Computed values

r2SCAN+rVV10 gives Ge(100)-(2×1):Cl (one Cl per dimer atom) with 3.1 O per nm² adsorbed (simulation cell with a 1.28 nm² cross-section parallel to the surface) (remark: a rebuilt layer, which a real surface needn't reach; from a provisional projection) a mean ICOHP in the starting surface of the germanium–germanium back bonds that remain intact, surface Ge subsequently bonded to 1 added O of -5.18 eV and a final-state average ICOHP of the unbroken back bonds to Ge of surface Ge atoms having 1 added O neighbors of -5.31 eV.